First-principles data

When a neutral C vacancy defect (next to 6 Ta) in rhombohedral Ta$_{2}$Nb$_{2}$C$_{3}$ [No. 160] (supercell of 28 atoms) is calculated with PBEsol, the mean outward relaxation of the nearest neighbours around the defect is 0.006 Å and the maximum change in position of a host atom is 0.058 Å.
When neutral Se on the Mo site in hexagonal WMoSe$_{4}$ [No. 187] (supercell of 24 atoms) is calculated with PBE+D3(BJ), the mean outward relaxation of the nearest neighbours around the defect is 0.095 Å and the maximum change in position of a host atom is 0.165 Å.
When neutral S on the Se site in triclinic Pb$_{4}$S$_{2}$SeTe [No. 2] (supercell of 32 atoms) is calculated with PBEsol, the mean outward relaxation of the nearest neighbours around the defect is -0.059 Å and the maximum change in position of a host atom is 0.069 Å.
When a neutral S vacancy (site 5 of 5) in Mo4S5Se3 [P3m1] (36-atom cell) is calculated with PBE+D3(BJ), the mean outward relaxation of the nearest neighbours around the defect is 0.003 Å and the maximum change in position of a host atom is 0.083 Å.
When a neutral Na vacancy in NaCuAs [P63/mmc] (24-atom cell) is calculated with PBE, the mean outward relaxation of the nearest neighbours around the defect is 0.000 Å and the maximum change in position of a host atom is 0.025 Å.
We ran PBEsol on a neutral Zn vacancy (site 1 of 5) in CdZn5S6 [P3m1] (36-atom cell) and found that its mean outward relaxation of the nearest neighbours around the defect is -0.055 Å and its maximum change in position of a host atom is 0.095 Å.
When neutral Ga on the Ge site (site 1 of 2) in trigonal GaGe$_{2}$SbTe$_{5}$ [No. 156] (supercell of 36 atoms) is calculated with rev-vdW-DF2, the mean outward relaxation of the nearest neighbours around the defect is -0.019 Å and the maximum change in position of a host atom is 0.041 Å.
We ran PBE+D3(BJ) on a neutral S vacancy defect in hexagonal HfSSe [No. 187] (supercell of 24 atoms) and found that its mean outward relaxation of the nearest neighbours around the defect is 0.296 Å and its maximum change in position of a host atom is 1.355 Å.
We ran r2SCAN on a neutral Si vacancy defect (site 6 of 10) in triclinic SnPbSi$_{10}$Ge$_{12}$ [No. 1] (supercell of 24 atoms) and found that its mean outward relaxation of the nearest neighbours around the defect is -0.277 Å and its maximum change in position of a host atom is 0.533 Å.
When a neutral N vacancy (site 3 of 6) in W3Mo5N8 [Cm] (32-atom cell) is calculated with r2SCAN, the mean outward relaxation of the nearest neighbours around the defect is 0.032 Å and the maximum change in position of a host atom is 0.181 Å.
When a neutral Zr vacancy defect (site 2 of 2) in orthorhombic Zr$_{3}$NbO$_{8}$ [No. 25] (supercell of 24 atoms) is calculated with LDA, the mean outward relaxation of the nearest neighbours around the defect is 0.218 Å and the maximum change in position of a host atom is 1.121 Å.
When a neutral S vacancy (site 2 of 3) in Mo2S3Se [P3m1] (24-atom cell) is calculated with PBE+D3(BJ), the mean outward relaxation of the nearest neighbours around the defect is -0.023 Å and the maximum change in position of a host atom is 0.038 Å.